Computed values

When PdSeS [P213] is calculated with r²SCAN, the formation energy is -0.3 eV/atom.
We ran HSE on Be_Mg in ZnMgSi2P4 [I-4] (1 of 5 replaced) (remark: doubtful: it includes the strain energy of another functional's geometry) and found that its substitution energy is 0.4 eV.
When v_Ba^{0} (11-fold site) in TiBa2Se4 [P21/m] (cell size N_atoms = 28) is calculated with HSEsol, the calculated widest gap near the Fermi level is 2.216 eV, the calculated gap between filled and empty levels is 0.175 eV, the net spin moment of the cell is 2 μB and the largest spin moment on one atom is 0.313 μB.
When v_Rh^{0} in RhPdSrGe2 [P4/nmm] (pure-element reservoirs, 30-atom supercell) is calculated with HSE (remark: doubtful: it includes the strain energy of another functional's geometry), the formation energy is 2.6 eV.
We ran HSE on ZnCuPtSr [R3m] (remark: doubtful) and found that its density of states within about 0.4 eV of the Fermi level is 0.311 states/eV per atom.
We ran GGA-PBEsol on sodium replacing scandium in scheelite-type ScVO₄ (1 in 4) and found that its net spin moment of the cell is 2 μB and its largest spin moment on one atom is 0.243 μB.
When a (010)-oriented surface of TiCoScSi2 [C2/m] (film thickness 7.7 Å) is calculated with MACE-MPA-0 (machine-learned potential), the surface energy is 2.1 J/m2.
We ran rev-vdW-DF2 on In2ZnS4 [P63mc] and found that its lattice constant a is 3.897 Å, its lattice constant c is 24.62 Å, its density is 4.340 g/cm³, its mean distance to the nearest neighbour is 2.459 Å and its mean spacing of the layers is 12.31 Å. In experiments on In2ZnS4 (P63mc), a = 3.85, c = 24.68 Å (polytype IIb, 300 K). In experiments on In2ZnS4 (layered hexagonal), the density is 4.38 g/cm³.
When a (001)-oriented surface of AmI2 [P21/c] (film thickness 15.2 Å) is calculated with HSE, the magnetic moment is 2.3 μB/atom.
We ran r²SCAN on Cs4ZnCdSb2H2 [Pm] (remark: doubtful) and found that its electron effective mass is 0.41 m_e.
When v_S^{0} in MnSc2S4 [Fd-3m] (cell size N_atoms = 28) is calculated with r2SCAN+rVV10 (remark: not the ground state; doubtful: the moment doesn't fit the electron count, so bands are partly filled on this k-mesh), the net spin moment of the cell is 18.36 μB and the largest spin moment on one atom is 4.337 μB.
When the (11-20) surface of MgYPt4Al2 [R-3m] (4.3 Å film) is calculated with GGA-PBEsol, the surface energy is 1.5 J/m2.
When Ru_Al in beta-TiAl2O5 [Cmcm] (1 of 12 replaced) is calculated with MACE-MPA-0 (machine-learned potential), the substitution energy is 6.3 eV.
We ran SevenNet-0+D3(BJ) (machine-learned potential) on Ba2Sr2N2FBr [P2/m] (remark: doubtful: the cell and its end members may not have kept one structure) and found that its energy of mixing from Ba4N2FBr and Sr4N2FBr in the R-3m structure is 29.76 meV/atom.
When Fe_In in L12 InPt3 [Pm-3m] (1 of 8 replaced) is calculated with AM05+SOC (remark: doubtful), the net spin moment of the cell is 4.603 μB.
When AuAg7La2Li6 [Pm] is calculated with GGA-PBEsol, the density is 6.983 g/cm³, the mean distance to the nearest neighbour is 2.686 Å, the lattice constant a is 7.788 Å, the lattice constant b is 4.497 Å, the lattice constant c is 9.011 Å and the β of the conventional cell is 106.7 °.
When a (001)-oriented surface of Sn2Pd8Pt [Immm] (film thickness 11.8 Å) is calculated with HISS, the density of states within about 0.2 eV of the Fermi level is 0.283 states/eV per atom.
When v_Sb^{0} (next to 1 Se and 5 Te) in Sb2SeTe2 [P21/m] (pure-element reservoirs, 40-atom supercell) is calculated with rVV10 (remark: doubtful), the formation energy is 1.3 eV.
We ran rMS-RPBEl on a slab model of the (100) surface of BiMgCa (roughly 9 angstroms thick, using the ordered phase's crystallographic axes, outermost calcium atoms replaced by strontium) and found that its density of states within about 0.2 eV of the Fermi level is 0.370 states/eV per atom.
When Sr3RaS4 [Cmmm] is calculated with r²SCAN, the formation energy is -2.4 eV/atom.
We ran PET-MAD-S 1.6 (machine-learned potential) on RuWGe2 [Fm-3m] and found that its shear modulus (Hill average) is 68.47 GPa, its Young's modulus (Hill average) is 184.0 GPa, its elastic constant C11 is 275.5 GPa, its elastic constant C12 is 156.1 GPa, its elastic constant C44 is 75.04 GPa and its Poisson's ratio (Hill average) is 0.344.
When Co_Pt (next to 4 Pt and 8 W) in PtW [Amm2] (1 of 18 replaced) is calculated with HSE, the density of states within about 0.4 eV of the Fermi level is 0.405 states/eV per atom.
When CuInGa4O8 [F-43m] is calculated with mBEEF, the density of states within about 0.4 eV of the Fermi level is 0.475 states/eV per atom, the spin polarisation near the Fermi level is -12.40 % and the largest spin moment on one atom is 0.076 μB.
We ran r²SCAN on a (110)-oriented surface of Zr6C3O2 [C2/m] (film thickness 9.4 Å) and found that its calculated band gap is 0.0 eV.
We ran r²SCAN on Ca_Zr in ZrBaO3 [I4/mcm] (doped with 25% calcium) and found that its net spin moment of the cell is 2 μB and its largest spin moment on one atom is 0.338 μB.
We ran r²SCAN on Ag2Ca3Ba2 [C2/m] and found that its lattice constant a is 13.10 Å, its lattice constant b is 4.471 Å, its lattice constant c is 10.20 Å, its density is 3.729 g/cm³, its mean distance to the nearest neighbour is 3.233 Å and its β of the conventional cell is 114.5 °.
We ran HSE on Cd_Bi (site 2 of 2) in ZrBi2CaO6 [R3] (1 of 8 replaced) and found that its substitution energy is 1.9 eV.
We ran r²SCAN on Ti2V4Pd3 [Fmm2] and found that its density is 7.830 g/cm³, its mean distance to the nearest neighbour is 2.573 Å, its lattice constant a is 4.358 Å, its lattice constant b is 13.06 Å, its lattice constant c is 9.219 Å and its mean distance from Ti to its 14 nearest neighbours is 2.846 Å.
We ran HISS on the (001) surface of NaCdAs [Pnma] (8.0 Å film) and found that its calculated band gap is 0.9 eV.
When a (110)-oriented surface of Ti2Nb3TaC6 [C2/m] (film thickness 8.9 Å) is calculated with r²SCAN, the work function is 3.6 eV.
We ran AM05 on Ca2MgNi2 [C2/m] and found that its density of states within about 0.4 eV of the Fermi level is 0.494 states/eV per atom.
When a (110)-oriented surface of CoRhMgSi [F-43m] (film thickness 4.1 Å) is calculated with vdW-DF3-opt2, the calculated band gap is 0.0 eV.